Calculated properties

DFT-PBE gives MgLu2 (R32) a volume of 27.5 Å³ per atom.
DFT-PBEsol predicts that a neutral Br vacancy (V_{Br}) in orthorhombic ordered CsCl0.6Br0.4 (Cmmm, orthorhombic) (30-atom cell) has a mean outward shift of the defect site's first shell of neighbours of -0.010 Å and a largest shift of a host atom of 0.019 Å.
DFT-PBE predicts that the L12 trinickel silicide (111) surface (4.0 Å film) has a mean distance to the nearest neighbour of 2.417 Å, a distance between the film's outermost nuclei of 1.989 Å and a shortest distance between two atoms of 2.417 Å.
DFT-PBEsol gives a sheet of MoSeTe (P-3m1) (3 layers) a theoretical smallest direct gap of 1.258 eV.
DFT-PBE predicts that L12 Ag3Au (Pm-3m) has a volume of 17.8 Å³ per atom.
DFT-PBEsol gives Si-site Bi (Bi_{Si}) (8-fold site) in tetragonal LaMg4Si3 (P4/mmm, tetragonal) (1 in 12) a lattice constant a of 4.434 Å, a lattice constant c of 8.775 Å, a mean distance from the doped site to its 8 nearest neighbours of 2.907 Å and a change in volume per atom of 2.707 %.
SCAN gives a neutral K vacancy (V_{K}) in Laves phase KBi2 (24-atom cell, Bi-rich) (remark: doubtful: it includes the strain energy of another functional's geometry) a formation energy of 0.72 eV.
revTPSS predicts that Al-site Pb (Pb_{Al}) (next to 4 Al and 8 Pt) in orthorhombic Pt5Al3 (Pbam, orthorhombic) (1 in 12) has a density of states within about 0.4 eV of the Fermi level of 0.306 states/eV per atom.
DFT-PBE predicts that the (010) surface of GaAlN2 (Cm) (4.8 Å film) has a mean distance to the nearest neighbour of 1.853 Å, a distance between the film's outermost nuclei of 3.265 Å and a shortest distance between two atoms of 1.798 Å.
DFT-PBEsol predicts that a neutral Al-on-Ga antisite (Al_{Ga}) in CuPt-ordered Ga0.5Al0.5As (28-atom cell, from the pure elements) has a formation energy of -0.25 eV.
DFT-PBE predicts that the monoclinic ordered Pt2Ge0.5Si0.5 (010) surface (C2/m, monoclinic) (4.0 Å film) has a surface energy of 1.35 J/m².
DFT-PBEsol gives the L12 Pd3Fe (111) surface (6.6 Å film) a magnetic moment of 1.04 μB per atom.